First-principles data

[HSE06@PBE] Hf2ZrSiS8 (Cm): calculated band gap = 1.92 eV
[HSE06@PBE] LiBeAs (P4/nmm): calculated band gap = 1.66 eV
[PBE0@PBE] GeS, nanosheet, on the lattice of GeSe: calculated band gap = 3.14 eV
[HSE06@PBE] In2ClI (Amm2): calculated band gap = 1.39 eV
[PBE+D3(BJ)] In2SeS (Cm): calculated band gap = 0.48 eV
[GW (G₀W₀@PBE)] thortveitite-type Y2Si2O7, +1.5% uniaxial strain along [010]: calculated band gap = 6.80 eV
[HSE06] Hg4S2SeTe (P3m1), on the lattice of Cd4S2SeTe: calculated band gap = 0.00 eV
[PBEsol] Li3Pb (Fm-3m), on the lattice of Li3Ge: calculated band gap = 0.00 eV